DFT results

The etch step (*O)3Si(CH3) + HCl(g) → (*O)2SiCl(CH3) + *OH (HCl breaking the Si-O back bond) on α-cristobalite SiO2(101) with 4.9 Si-CH3 per nm² (1.63 nm² cell) was studied in rev-vdW-DF2//r2SCAN+rVV10 (remark: not checked against measurements), where its adsorption energy E$_{ads}$ before reaction (negative = exothermic) equals -0.32 eV, its ΔE (separated reactants → product) equals 0.65 eV and its product energy relative to the separated reactants at the best site found equals 0.08 eV.